Computed values

oxygen vacancy in amorphous indium–gallium–zinc oxide (In:Ga:Zn atomic ratio 2:1:1); HSE06 (relaxed in HSE06) (remark: a learned potential made the glass; not checked against measurements; the RPA puts such levels lower in energy; some of its traps are shallow in r2SCAN, and may ionise in a larger cell); SD of the (+2/0) CTL over sites, with any downhill hop taken in both charge states: 0.29 eV
interstitial H in amorphous In-Ga-Sn-O with an In:Ga:Sn atomic ratio of 1:1:1; HSE06 (relaxed in HSE06) (remark: a learned potential made the glass; not checked against measurements; the RPA puts such levels lower in energy; some of its traps are shallow in r2SCAN, and may ionise in a larger cell); std. dev. of the charge-state transition level ε(+1/-1) over sites: 0.23 eV; SD of the (+1/-1) CTL over sites, with any downhill hop taken in both charge states: 0.24 eV